Ge2CO2 in I-4m2, sheet, 2 layers / PBE+D3(BJ) (remark: doubtful) / hole mass (harmonic mean over directions) 0.576 m_e